Compound, Symmetry, Functional, Remark, Result
Cu3CrS4, I-42m, r2SCAN meta-GGA, -, CIELAB lightness L* 67; CIELAB a* -5; CIE 1976 b* coordinate -5; chroma (C*_ab) 7
ScRu2IrC, P4/mmm, r2SCAN meta-GGA, "metallic, and in good metals electrons carry most of the heat", Pugh's ratio B/G 1.67; longitudinal elastic wave velocity (v_l) 6.52 km s⁻¹; sound velocity v_T (shear mode) 3.76 km s⁻¹; average acoustic velocity 4.18 km s⁻¹; T_Debye 523 K; minimum lattice thermal conductivity κ_min 1.4 W/(m K)
Ce2HTe2F, P-6m2, r2SCAN meta-GGA, -, atomic volume 23.0 Å³ per atom
Rb4RhSbCl12, P4/mmm, r2SCAN+rVV10, -, average QTAIM charge of Rb 0.87 e; average QTAIM charge of Rh 1.02 e; average QTAIM charge of Sb 2.32 e; average QTAIM charge of Cl -0.57 e
Sr2CaTe3, Immm, r2SCAN+rVV10, -, mean atoms-in-molecules (AIM) basin volume for Sr 20.3 Å^3; mean atoms-in-molecules (AIM) basin volume for Ca 15.4 Å^3; mean atoms-in-molecules (AIM) basin volume for Te 52.0 Å^3
BaAg3Ge, I4mm, r2SCAN meta-GGA, -, "ħω_p (intraband, unscreened) 3.43 eV; lowest principal unscreened plasma frequency 3.21 eV; lowest plasmon energy 9.98 eV; −ε′/ε″ (633 nm) 0.05; total solar absorptance of an opaque surface 45 %; visible light transmittance of a 10 nm film 24 %"
CaBeNbN3, P21/m, r2SCAN meta-GGA, -, magnitude of the Be quadrupole coupling constant 0.250 MHz; highest nuclear quadrupole resonance frequency of beryllium 0.125 MHz; main component V_zz of the EFG tensor at Nb 6.40 ×10²¹ V/m²; EFG asymmetry parameter η at the Nb site 0.57; magnitude of the Nb quadrupole coupling constant 49.5 MHz; highest nuclear quadrupole resonance frequency of niobium 8.03 MHz
cerium sulfide iodide, Pbca, HSE06 hybrid DFT, -, calculated band-gap energy 2.78 eV